Computed values

At the r²SCAN level, Pd8GeSb2 (space group C2/m) shows a Bader volume averaged over Pd sites of 16.6 Å3, a Bader volume averaged over Ge sites of 12.9 Å3 and a Bader volume averaged over Sb sites of 17.1 Å3. According to r2SCAN+rVV10, Fr2PtSb (space group Amm2) has a platinum 5d density of states at the Fermi energy per eV per platinum atom of 0.34, an antimony 5s density of states at the Fermi energy per eV per antimony atom of 0.003 and an antimony 5p density of states at the Fermi energy per eV per antimony atom of 0.57. According to r²SCAN, Ti5AlSn3 (space group P63/mcm) has a D(EF) with spin-orbit interaction of 0.61 per eV per atom. At the r2SCAN+rVV10 level, BiCdO2Br (space group P21/m) shows a n(Bi 6s) per atom summed over filled states of 1.7, a centroid of the occupied Bi 6s PDOS (E_VBM = 0) of -8.16 eV, a n(Bi 6p) per atom summed over filled states of 1.5, a centroid of the occupied Bi 6p PDOS (E_VBM = 0) of -3.17 eV, a n(Cd 4d) per atom summed over filled states of 9.9 and a centroid of the occupied Cd 4d PDOS (E_VBM = 0) of -6.79 eV. At the r²SCAN level, Mg4AuGa (space group R-3m) shows a daylight transmittance of a 10 nm film of 49 %, a spectral extent of optical hyperbolicity of 0.00 eV and an interband ε2 averaged over 800–2500 nm of 41. According to r2SCAN+U, CuCoF6 (space group P-1) has a hydrostatic pressure coefficient of the energy gap of 4.3 meV/GPa, a calculated slope of Eg versus the natural logarithm of volume of -0.15 eV, a calculated logarithmic volume derivative of the minimum direct bandgap of -0.09 eV, a relative change in magnetic moment per unit volumetric strain, (dM/M)/(dV/V) of -0.13 and a modulus of hydrostatic compression of 35.5 GPa. At the r2SCAN+rVV10 level, BaCrSe2 (space group P4/nmm) shows a magnetic moment per atom of 0.00 μB per atom. According to r²SCAN, Nd6N3S4Br (space group Pnma) has an a-axis electron effective mass of 1.4 m_0, an effective electron mass in the b direction of 1.4 m_0 and an electron effective mass along [001] of 15 m_0. According to r²SCAN, La3Au2In9 (space group Immm) has an imaginary part of the dielectric constant due to interband transitions at 0.5 eV of 66, an imaginary part of the dielectric constant due to interband transitions at 0.75 eV of 43, an imaginary part of the dielectric constant due to interband transitions at 1 eV of 39, an imaginary part of the dielectric constant due to interband transitions at 1.25 eV of 34, an imaginary part of the dielectric constant due to interband transitions at 1.5 eV of 36 and an imaginary part of the dielectric constant due to interband transitions at 2 eV of 25. According to r2SCAN+U, K2LiVCl6 (space group Fm-3m) has an average K Bader charge of 0.89 e, an average Li Bader charge of 0.92 e, an average V Bader charge of 1.80 e and an average Cl Bader charge of -0.75 e. At the r2SCAN+rVV10 level, NaOH·H2O (space group Pbca) shows a Vzz at the Na nucleus of 0.91 ×10²¹ V/m², an EFG asymmetry parameter η at the Na site of 0.54, a Na quadrupolar coupling constant CQ (absolute value) of 2.28 MHz and a Na NQR frequency ν_NQR (highest line) of 1.19 MHz. According to r²SCAN, ZnAs (space group Imm2) has an average Zn Bader charge of 0.55 e and an average As Bader charge of -0.55 e.